DFT results

When a neutral Al vacancy (site 2 of 2) in Fe2GaAl (Pm-3m) (32-atom cell) is calculated with DFT (r2SCAN), the density of states within about 0.4 eV of the Fermi level is 0.714 states/eV per atom, the spin polarisation near the Fermi level is -52.49 % and the largest spin moment on one atom is 2.778 μB.
When ordered Hf₂Ge₀.₅Si₀.₅(100) surface (I422, No. 97) (9.8-Å-thick slab) is calculated with DFT-PBEsol, the surface energy is 2.73 J/m2.
When PtCo₂Si₂(100) surface (P4/mbm, No. 127) (9.9-Å-thick slab) is calculated with DFT (LDA), the work function is 4.98 eV.
When CdAg₂GeSe₂Te₂ (Fmm2, No. 42) is calculated with DFT (r2SCAN), the shear modulus (Hill average) is 13.89 GPa, the Young's modulus (Hill average) is 37.94 GPa, the Poisson's ratio (Hill average) is 0.366, the longitudinal speed of sound in a polycrystal is 3.374 km/s, the transverse speed of sound in a polycrystal is 1.551 km/s and the elastic Debye temperature is 168.8 K.
We ran DFT-PBEsol on Mn substituting for Nb in Zr2NbSi2 (P4/mbm) (1 in 6) and found that its substitution energy is 1.16 eV.
When Nb₂CSTe (P3m1, No. 156) is calculated with SevenNet-l3i5+D3(BJ) (machine-learned potential), the shear modulus (Hill average) is 16.67 GPa, the Young's modulus (Hill average) is 45.59 GPa, the elastic constant C11 is 161.0 GPa, the elastic constant C12 is 70.52 GPa, the elastic constant C13 is 24.17 GPa and the elastic constant C33 is 53.31 GPa.
We ran PBEsol+DMFT on Ag substituting for Ni in Pt7Ni (Fm-3m) (1 in 4) and found that its largest lasting moment of a d shell in the paramagnet is 0.801 μB and its largest instantaneous moment of a d shell is 1.044 μB.
When In₃Rh₂Hf₃ (P6̄2m, No. 189) is calculated with DFT-PBEsol, the volume is 19.1 Å³/atom.
When BaGa2O4 (P6322) is calculated with WC (remark: doubtful: it includes the strain energy of another functional's geometry), the energy of formation is -2.12 eV/atom.
We ran LAK on neutral antisite Mo on the Te sublattice (Mo_Te) (site 5 of 6) in Mo₃WSe₂Te₆ (Cm, No. 8) (24-atom cell, chemical potentials of the pure elements) (remark: doubtful: it includes the strain energy of another functional's geometry) and found that its defect formation energy is 3.70 eV.
When ordered WGe₀.₅Si₁.₅(010) surface (Immm, No. 71) (11.9-Å-thick slab) is calculated with DFT (r2SCAN), the surface energy is 2.30 J/m2.
We ran DFT (r2SCAN) on a neutral Zr self-interstitial (Zrᵢ) in Ga₂Pd₄ZrSc (P6̄m2, No. 187) (32-atom cell, chemical potentials of the pure elements) and found that its defect formation energy is 0.53 eV.
When Si substituting for P in a sheet of CrPO5 (1 in 4) is calculated with DFT (r2SCAN), the net spin moment of the cell is 3 μB and the largest spin moment on one atom is 0.705 μB.
We ran MACE-MPA-0 (machine-learned potential) on a neutral O interstitial in AgIn2 (Fm-3m) (24-atom cell, Ag-rich) and found that its defect formation energy is -1.42 eV.
We ran hybrid DFT (HSE06) on Bi₂In₆Co(101̄0) surface (P6̄2m, No. 189) (6.9-Å-thick slab) and found that its work function is 4.26 eV.
When Rh₅NbZr₆(001) surface (Immm, No. 71) (13.7-Å-thick slab) is calculated with DFT (r2SCAN), the surface energy is 1.63 J/m2.
We ran DSH on substitutional S on the O site (S_O) (site 3 of 4) in La₂Be₂O₅ (C2/c, No. 15) (on 1 of 20 sublattice sites) and found that its calculated widest gap near the Fermi level is 6.187 eV and its calculated gap between filled and empty levels is 6.187 eV.
We ran hybrid DFT (HSE06) on a (001)-oriented film of ZrSc₂N₃ (~10 Å slab cut parallel to {110} of the cubic parent structure, with Y occupying the outermost Sc sites) and found that its density of states within about 0.2 eV of the Fermi level is 0.374 states/eV per atom.
We ran HSE06+D3(BJ) on substitutional Sb on the Se site (Sb_Se) (site 4 of 5) in Mo₃WS₃Se₅ (Pm, No. 6) (on 1 of 10 sublattice sites) and found that its calculated widest gap near the Fermi level is 1.018 eV and its calculated gap between filled and empty levels is 0.000 eV.
We ran DFT-PBEsol on substitutional Ge on the As site (Ge_As) in Cu₆BaAs₂ (P4/mmm, No. 123) (x_Ge = 12.5%) and found that its density of states within about 0.4 eV of the Fermi level is 0.318 states/eV per atom.
We ran r2SCAN+SOC on Mo₅V₃N₈ (P3̄m1, No. 164) and found that its density of states within about 0.4 eV of the Fermi level is 0.476 states/eV per atom.
When substitutional Cl on the O site (Cl_O) in LaNa₂O₆I (R3̄, No. 148) (on 1 of 18 sublattice sites) is calculated with hybrid DFT (HSE06) (remark: doubtful: a label or description may not fit the structure that was computed), the mean distance from the doped site to its nearest neighbour is 2.615 Å.
When the (001) surface of TaNb11 (Immm) (9.8 Å film) is calculated with r2SCAN+SOC, the work function is 3.52 eV.
When TiTaWAl (P4mm) is calculated with r2SCAN+SOC, the volume is 16.4 Å³/atom.
When Al₂Ga₃N₃Sb₂ (Cm, No. 8) is calculated with PET-OMat-S (machine-learned potential), the volume is 18.0 Å³/atom.
When substitutional Ge on the Fe site (Ge_Fe) in Fe₂O₃ (iron(III) oxide) (R3̄c, No. 167) (on 1 of 16 sublattice sites) is calculated with DFT (r2SCAN) (remark: doubtful), the spin polarisation near the Fermi level is -95.07 %, the net spin moment of the cell is 70 μB and the largest spin moment on one atom is 4.029 μB.
When Hg₃BeS₄ (I4̄2m, No. 121) is calculated with EV93, the calculated widest gap near the Fermi level is 0.989 eV and the calculated gap between filled and empty levels is 0.989 eV.
When Fe substituting for Ni in Ca3NiGa3 (P-1) (1 in 4) is calculated with hybrid DFT (HSE06) (remark: doubtful), the substitution energy is 0.89 eV.
We ran r2SCAN+D3(BJ)-ATM on a neutral Hf vacancy (site 1 of 4) in Hf4ZrSSe9 (P3m1) (45-atom cell, from the pure elements) and found that its defect formation energy is 8.19 eV.
When a neutral Ir monovacancy (V_Ir) (site 1 of 2) in NiIr₂ (Pnma, No. 62) (periodic cell with 24 atoms) is calculated with DFT-PBEsol, the density of states within about 0.4 eV of the Fermi level is 1.347 states/eV per atom.
We ran HSE06+D3 on a freestanding sheet of ScSbSe₂Te (Cm, No. 8) (1L) and found that its calculated smallest direct gap is 1.520 eV.
When Mn₃WTi₂ (P4/mmm, No. 123) is calculated with DFT (r2SCAN) (remark: doubtful: the average over energy may be far from the value at the Fermi level itself, and can even change the other way), the density of states within about 0.4 eV of the Fermi level is 0.524 states/eV per atom.